Computed values

PBE gives PdPtTe2 (P-3m1) an atomic volume of 22.2 Å³/atom.
PBE predicts that GaLuO3 (R-3) has a calculated Eg (direct) of 3.912 eV.